DFT results

Within r2SCAN on HSE06 geometries, Fe on the In site (FeIn) in bixbyite indium oxide (space group Ia-3, #206) (charge +2, spin 3/2, on the In site with 6 O at a mean 2.18 Å, about S6 symmetry, nucleus: In with 6 O at 2.11 to 2.25 Å, 3.84 Å from the atom with the most spin, mean of 6 alike) is found to have a quadrupolar coupling constant CQ of ¹¹⁵In of -145 MHz and an atomic spin population (Voronoi partitioning) of 0.001 electrons.

the reaction Ni(Me-amd)* → Ni* + Me-amd* on Al/Ni-terminated NiAl(110) precovered with 5.3 Al(CH3) per nm² (0.94 nm² cell, Me-amd: N,N'-dimethylacetamidinate) was studied in harmonic transition-state theory on optB88-vdW//rev-vdW-DF2 (remark: the same calculation in rev-vdW-DF2 missed its lab check on clean surfaces' barriers; an adsorbed state may be short-lived; the saddle has no imaginary mode on a rigid slab), where its lg(k_fwd/s⁻¹) at 200 °C equals 7.7, its lg(k_fwd/s⁻¹) at 300 °C equals 8.6, its lg(k_fwd/s⁻¹) at 400 °C equals 9.2 and its log10 of the reverse rate constant in s⁻¹ at 300 °C, per site at unit coverages equals 4.1.

Within r2SCAN+rVV10 on rev-vdW-DF2 geometries, an ordered monolayer of the phosphonic acid C12H27O3P (R-PO(OH)2 → RPO3H* + H*, R = dodecyl, H* on a surface anion) on bare anatase TiO2(101) (5.17 molecules per nm², 2 per cell) (remark: this kind of calculation missed its lab check; such changes were mostly too negative; protons moved, so the layer isn't quite the equation's product) is found to have a WF shift vs. uncoated substrate (flat-band vacuum-level step) of -1.40 eV.

Within LC-ωPBE + transition-state theory with a kT/h prefactor, a near-interface N dangling bond with three Ga back bonds for Si3N4 on polar-oriented GaN (1.0 Å into the GaN from interface 2, the N face, (000-1), of GaN against Si3N4, total charge 0, reaction: among the atoms of N• + H2, a step that breaks N-Si and forms N-H and Si-N) (remark: one path at one site in one model; a more direct path may be much lower; the dangling bond's spin starts on another atom; not checked against measurements) is found to have a log10 of the forward rate constant (s⁻¹) from the ZPE-corrected barrier at 125 °C of -0.7 and a log10 of the forward rate constant (s⁻¹) from the ZPE-corrected barrier at 400 °C of 5.1.

Y in place of Hf at the 180° domain wall on (110) in polar orthorhombic (Pca21) Hf0.5Zr0.5O2 (with the tetragonal pattern reversed and the polar layers in register, cations ordered in planes that alternate along c, charge -1, defect at (0.5, 0.5, 0) of the non-polar parent's cell, one defect per 74 Å² of wall, wall moving with oxygen crossing the cation plane) was studied in LDA on r2SCAN+rVV10 geometries (remark: not checked against measurements; depends on the cell's width; uncorrected for its images' field, which can attract the wall), where its barrier to the wall stepping through the defect in the more favorable direction equals 0.178 eV, its activation energy of the single wall step that crosses the defect, taken in the harder direction equals 0.348 eV, its overall energy barrier for the domain wall to pass the defect, easier direction equals 0.387 eV and its Ea for domain-wall motion past the defect (overall, hard direction) equals 0.401 eV.

Within ωB97M-V/SMD//B3LYP-D4, the first intermediate in the aqueous cleavage of the Si-O bond of Si(OSiH3)F2-OSiH3 (a cluster model of SiO2) by F⁻ (3 further explicit waters, etchant at 1 mol/L, associative path; at this point: adduct) is found to have a Wiberg bond index (WBI) for the Si-O bond to the departing group of 0.66, a charge of the central Si in Knizia's intrinsic atomic orbital scheme of 1.99 e and a net atomic charge of the leaving O from IAO population analysis of -1.01 e.

Within rev-vdW-DF2//r2SCAN+rVV10, the reaction HF(g) → HF(surface, split or whole) on initially clean α-MoO3(010) surface after adsorption of 0.8 HF molecules per nm² (1.29 nm² slab cell) (remark: not checked against measurements; the slab may be too thin) is found to have an average reaction energy from zero to this coverage of -0.19 eV.

Within CCSD(T)//ωB97X-D3(BJ), the gas-phase dissociative electron attachment e⁻ + MoO2(OMe)2 → MoO2(OMe)⁻ + OCH3 (remark: not checked against measurements; some of this molecule's thresholds have a large triples correction) is found to have a thermochemical reaction threshold ΔE(0 K) of 2.34 eV.

Within r2SCAN molecular dynamics, one impact of a neutral 35 eV Ar atom on dimerized Si(100) (2×1) with a single Cl chemisorbed on every dimer atom (incident along the normal, aimed at a point 0.1 Å from the highest atom, which is Cl, on a line that passes 0.10 Å from Cl 1.9 Å above the top and 0.67 Å from Si at the top, slab at 0 K, at the moment of the greatest force on the projectile) (remark: one trajectory, not a mean) is found to have a force F exerted on the projectile of 51.2 eV/Å, a projectile–nearest Cl distance of 1.47 Å, a projectile depth coordinate measured from the host's highest atom (positive into the solid) of -3.18 Å and a kinetic energy (KE) of the impinging particle of 9.45 eV.

gaseous HfCpMe2 (name: (cyclopentadienyl)dimethylhafnium) was studied in binary-encounter-Bethe (BEB) theory on Hartree-Fock orbitals with an ωB97M-V threshold (remark: not checked against measurements; Hartree-Fock's electronic state may differ from DFT's), where its Maxwellian electron-impact ionization rate coefficient at Te = 2 eV equals 1.6e-15 m³/s, its Maxwellian electron-impact ionization rate coefficient at Te = 3 eV equals 8.1e-15 m³/s, its Maxwellian electron-impact ionization rate coefficient at Te = 5 eV equals 3.9e-14 m³/s and its Maxwellian electron-impact ionization rate coefficient at Te = 10 eV equals 1.7e-13 m³/s.

Within ωB97M-V//ωB97X-D3(BJ), the gas-phase dissociation InF3(py)⁻ → InF2(py)⁻ (as loosely held pieces) + F (py: pyridine) (remark: not checked against measurements) is found to have a fragmentation energy at 0 K of 3.59 eV.

Within r2SCAN+rVV10, a C atom (bonded to 3 H and O) of intact adsorbed MeOH on monoclinic HfO2 (-111) surface after fluorination (18.3 × 10¹⁴ F atoms/cm²) (adsorbate coverage of 0.76 per nm²) (remark: the surface is metastable, as it has a lower form; a bond of the surface opens) is found to have a shortest C-H bond distance of 1.08 Å, a maximum C–H bond length of 1.09 Å, a length of the C–O bond of 1.45 Å and a height above the topmost non-hydrogen atom of the adsorbate-free surface of 1.2 Å.

Si(OH)3-OSiH3 (SiO2 cluster model) + H2O at TS1 of aqueous Si-O bond cleavage (no further explicit waters, etchant at 1 mol/L, associative path; at this point: Si-O forms) was studied in B3LYP-D4/C-PCM, where its Si-O bond distance (bond to the leaving group) equals 1.702 Å, its imaginary-mode frequency νi (magnitude) equals 74 cm⁻¹, its silicon–oxygen separation along the forming bond equals 1.932 Å and its angle between the forming bond and the leaving-group bond equals 82 °.

t-phase HfO2 (P42/nmc) doped with 3.12% Al (cation-site basis) and 1.56% F (anion-site basis) (σ = 0, single SQS configuration, Hf31AlO63F) was studied in HSE06 on r2SCAN+rVV10 geometries (remark: not checked against measurements; the tetragonal cell is distorted, and is tetragonal only on average), where its calculated band gap Eg (counting any defect levels) equals 6.23 eV.

Within transition-state theory with Eckart tunneling on PBE0-D3(BJ)//ωB97X-D3(BJ), the formation of MoO(CH3O)(OH)F2 from MoO2F2 and CH3OH via gas-phase addition (remark: not checked against measurements; may be far slower at low pressure) is found to have a log10 k at 100 °C (high-pressure limit, k in cm³ molecule⁻¹ s⁻¹) of -19.7, a log10 k at 200 °C (high-pressure limit, k in cm³ molecule⁻¹ s⁻¹) of -18.7, a log10 k at 300 °C (high-pressure limit, k in cm³ molecule⁻¹ s⁻¹) of -18.0 and a log10 k at 400 °C (high-pressure limit, k in cm³ molecule⁻¹ s⁻¹) of -17.4.

Within DD-PBE0, an interstitial O2 molecule in amorphous InGaZnO4 of low density (5.53 g/cm³) (at a site beside a void where it rests at charge 0 as a triplet O2 molecule, with O bonded to no metal, and O bonded to no metal, Fermi level at the conduction band minimum, against O2 gas) (remark: a learned potential made the glass; not checked against measurements, and a related check on crystals missed; without dispersion; one site in one model; includes a lasting rearrangement of the glass) is found to have a formation energy at charge 0 of 0.49 eV and a formation energy at charge -2 of -1.86 eV.

Within DFT (r2SCAN), rock salt Al0.75Sc0.25N with O on 12.5% of the anion sites and compensating vacancies on 4.17% of the cation sites (stress-free, one quasi-random Al34Sc12N42O6 cell) (remark: the same calculation in r2SCAN+rVV10 missed its lab check) is found to have an energy difference from the wurtzite phase, E − E_wurtzite of 177.0 meV per formula unit.

a free pair of neutral argon and lutetium atoms (lowest-energy state found, μ > 0 for Lu(δ+) polarity) was studied in scalar-relativistic r2SCAN, where its dipole at 1.3 Å internuclear separation equals 0.12 D, its dipole at 1.4 Å internuclear separation equals 0.10 D, its dipole at 1.5 Å internuclear separation equals -0.20 D, its dipole at 1.6 Å internuclear separation equals -0.68 D, its dipole at 1.8 Å internuclear separation equals -1.85 D and its dipole at 2 Å internuclear separation equals -2.82 D.

Within r2SCAN+rVV10, N on Sb's site in AlSb (space group F-43m) is found to have a no. of unpaired electrons for defect charge 0 of 0.0, a no. of unpaired electrons for defect charge -1 of 1, a no. of unpaired electrons for defect charge -2 of 0.0 and a m_loc(N), q = -1, PAW-sphere projection of 0.07 Bohr magnetons.

Within rev-vdW-DF2, PdF4 (space group Fdd2) (remark: not checked against measurements; counts from a falsely ferromagnetic state of an element) is found to have a ΔHf(298 K) from Pd(s) and F2(g, 1 bar), harmonic approximation of -1.232 eV/atom.

the second intermediate in the aqueous cleavage of the Ge-O bond of Ge(OH)3-OH by HF2⁻ (3 further explicit waters, etchant at 1 mol/L, associative path; at this point: adduct) was studied in ωB97M-V/SMD//B3LYP-D4, where its Wiberg bond index (WBI) for the Ge-O bond to the departing group equals 0.41, its charge of the central Ge in Knizia's intrinsic atomic orbital scheme equals 1.76 e, its net atomic charge of the leaving O from IAO population analysis equals -0.72 e and its bond order (Wiberg) of the new Ge–F linkage equals 0.49.

a free pair of neutral bromine and barium atoms (lowest electronic state found, head-on collision, vs. center-of-mass energy) was studied in scalar-relativistic PBE0 (remark: not checked against measurements), where its closest-approach distance at 1000 eV equals 0.690 Å and its closest-approach distance at 3000 eV equals 0.485 Å.

An Al atom (in AlCl; bonded to Cl, and to 2 O and Si of the surface) of reacted AlCl (turned into AlClHO (with OH from the slab, on O and Si)) on SiO2(101) (α-cristobalite, single SiOH: 4.9 nm⁻²) (adsorbate coverage of 0.61 per nm²) was studied in r2SCAN on r2SCAN+rVV10 geometries (remark: other products may be lower), where its ground-state QTAIM charge of Al equals 2.30 e, its QTAIM charge of Al in the presence of the core hole, including the hole's charge equals 1.84 e and its Bader electrons gained by the adsorbate upon core-hole creation (overestimates the charge transfer) equals 1.25.

Within DFT (r2SCAN), wurtzite AlN co-doped with Mg (16.7% of cation sites) and Hf (16.7% of cation sites) ((0001) layer biaxially strained by -2%, one quasi-random Al32Mg8Hf8N48 structure, one polar domain) (remark: not checked against measurements) is found to have an elastic stiffness constant C11 of 333 GPa, an elastic stiffness constant C12 of 154 GPa, an elastic stiffness constant C13 of 121 GPa, an elastic stiffness constant C33 of 286 GPa and an elastic stiffness constant C44 of 88 GPa.